DFT results

Calculations on the germanium-zinc pair (Ge_{Si}–Zn_{Si}) in diamond cubic elemental silicon (charge +1, spin 3/2, about C3v symmetry, nucleus: Si with 4 Si at 2.36 Å, 5.92 Å from the atom with the most spin, mean of 3 alike) with DD-PBE0 on HSE06 geometries (remark: the ground state is unsure; probably depends on the cell's size; sensitive to the k-mesh; the isotropic part lacks core polarization) yield an isotropic hyperfine constant a(²⁹Si) of -2.47 MHz and a b(²⁹Si) (A∥ = a + 2b) of -1.50 MHz.

Calculations on the chlorine-vacancy pair (Cl_{C}–Va_{Si}) in 4H-carborundum (P6₃mc) (4H polytype, charge 0, spin 1/2, on the hexagonal site of C and the quasi-cubic site of Si, about C1 symmetry, nucleus: Si with 4 C at 1.83 to 1.90 Å, 1.83 Å from the atom with the most spin) with HSE06 hybrid DFT (remark: the isotropic part lacks core polarization) yield an isotropic hyperfine constant a(²⁹Si) of 33.6 MHz and a b(²⁹Si) (A∥ = a + 2b) of 0.95 MHz.